Simulation summary

The (10-10) surface of Ni7B3 (P63mc) (ending in Ni over 2 Ni) was studied in DFT-r2SCAN, where its Ni surface-atom displacement along the outward normal, referenced to the slab center equals -0.11 Å.

Cl on O's site in Zr3GeO8 (I-42m) (site 8i at 0.21 0.21 0.41) was studied in r²SCAN with HSE06 band edges (remark: further charges may be stable), where its (+/0) level relative to the valence band maximum equals 4.95 eV and its (+/0) level's depth below the conduction band minimum equals 0.78 eV.

An O monovacancy in Sr3W2O9 (C2/c, #15) (8f site at (0.16, 0.01, 0.41)) was studied in r²SCAN with HSE06 band edges (remark: further charges may be stable), where its spectral width of the emission at T = 300 K (h⁺ capture, initial q = +1) equals 0.72 eV.

an ordered Ga0.2Al0.8P(010) slab (Imm2, #44) (top layer AlP, then AlP and GaP, from the bulk band edges) was studied in DFT-r2SCAN, where its electron affinity χ equals 3.94 eV.

a SrNiGe3(001) slab (I4mm, #107) (top layer Sr, then Ge) was studied in DFT-r2SCAN, where its vacuum work function equals 2.23 eV.

Within r²SCAN+rVV10, a Pb2Ti3O8(31-1) slab (C2/m, #12) (top layer O, then O and Ti) is found to have an O surface-atom displacement along the outward normal, referenced to the slab center of -0.36 Å.

N vacancy in wurtzite AlN (P63mc) was studied in DFT-HSE06, where its zero-phonon energy for hole capture at a centre of charge 0 equals 4.24 eV, its Franck-Condon shift dFC for capture of a hole by a center of charge 0 equals 0.90 eV, its mean phonon energy of the q → q + 1 hole-capture transition with q = 0 equals 68 meV, its lower bound to the Huang-Rhys S factor for hole capture at a centre in charge state 0 equals 13.3, its classical barrier for nonradiative hole capture in charge state 0 equals 3.10 eV and its photoluminescence peak energy for radiative recombination of a valence-band hole with the defect in charge state 0 equals 3.34 eV.

Within DFT-r2SCAN, a Fe2Co3Ni2(112) slab (C2/m, #12) (top layer Fe2Co3Ni2, then Fe2Co3Ni2) is found to have an isotropic surface stress f (tensile positive) of 2.1 N/m.